{"compound": "Nd6Pd13Zn4", "space_group": "Im-3m", "method": "DFT (r2SCAN)", "density of states at the Fermi level [per eV per atom]": 0.33}